tetragonal BaCd2Cr4O16Sr (space group P-4m2) by DFT-r2SCAN (remark: doubtful: the cell and its end members may not have kept one structure) -> energy of mixing from SrCdCr2O8 and BaCdCr2O8 in the I-4m2 structure 3.864 meV/atom